First-principles data

near-interface V_N, Si3N4 on the polar faces of Al0.25Ga0.75N, 5.0 Å into the amorphous Si3N4 from interface 1, the metal face, (0001), of Al0.25Ga0.75N against Si3N4, at a site bonded to 3 Si by TASK (remark: one site in one model; a metastable level in HSE06; the glass itself may hold the carrier; includes a wider rearrangement of the stack; the carrier is trapped on other atoms nearby; its rebonding leaves an atom further out short of a bond; the same calculation in HSE06 missed its lab check) → energy of the +3/+2 transition level relative to the valence-band edge of Al0.25Ga0.75N 0.92 eV